Calculated properties

| compound | space group | method | result |
|---|---|---|---|
| CsBiCdTe3 | Cmcm | r2SCAN+rVV10 | hole mass (along a) 0.35 m_e; hole mass (along b) 0.77 m_e; hole mass (along c) 1.8 m_e |
| SmCuPb | P63/mmc | r²SCAN | plasma frequency 2.78 eV; rms Fermi velocity 5.14 ×10⁵ m/s; resistivity times mean free path 35.2 ×10⁻¹⁶ Ω m²; lowest plasma frequency 2.00 eV; highest plasma frequency 3.09 eV; resistivity times mean free path along best axis 30.6 ×10⁻¹⁶ Ω m² |